Computed values

With r2SCAN meta-GGA, we obtain for a Ga atom (bonded to 4 O; 3.66 Å from the defect) at an O vacancy (charge +2; the missing O was bonded to 3 Ga; nearest metals Ga at 2.2 Å, Ga at 2.6 Å, Ga at 2.6 Å, Ga at 3.1 Å and Ga at 3.2 Å) in amorphous In-Ga oxide (In:Ga = 1:2) (remark: such values missed their lab check; a learned potential made the glass; includes a lasting rearrangement of the glass) a ⁷¹Ga quadrupolar coupling constant C_Q of 33.1 MHz and an EFG asymmetry parameter η of 0.60.
With one-shot HSE06 on r2SCAN+rVV10 orbitals and geometries, we obtain for a vacuum-separated ZrO2 (101) slab containing 6 cation planes and constructed from the tetragonal structure (space group P42/nmc) (planes indexed in a 3.6 Å × 3.6 Å × 5.2 Å cell, no surface passivation, 1 substitutional Be (Zr site, 2nd cation layer) and 1 vacant O site per 45 Å² cell) (remark: the same calculation in r2SCAN+rVV10 missed its lab check; the doped film is only metastable; the doped film is only metastable with the dopants in the middle) an energy change on moving Be from the film's middle to the site, negative if favorable of -0.998 eV per Be.
Calculations on a silver–nitrogen defect pair (Ag(Zn)–N(O)) in wurtzite ZnO (charge 0, spin 1, about C1 symmetry, nucleus: O with 3 Zn at 1.93 to 1.94 Å and 1 Ag at 2.25 Å, 3.44 Å from the atom with the most spin) with r2SCAN on HSE06 geometries (remark: the ground state is unsure; in a test radical the isotropic part was over 25% off the all-electron value) yield a Fermi contact hyperfine coupling a_iso of ¹⁷O of -8.05 MHz and a ¹⁷O anisotropic HFCC A_aniso (A∥ = A_iso + 2A_aniso) of -4.67 MHz.
With r2SCAN+rVV10, we obtain for the band of the Si-H stretch of SiH2 bonded to Cl and Ge (the higher in wavenumber of 2 such; one mode per cell) at the reacting site after the step SiH2Cl2(g) → SiH2Cl* + Cl* (at two bonded surface atoms (bare Si and bare Ge)) on (110)-oriented silicon with hydrogen surface termination outside the reaction site (cell area 1.3 nm²) (remark: not checked against measurements; the product may have lower forms) an IR intensity per cell with the field normal to the surface of 0.5 km/mol.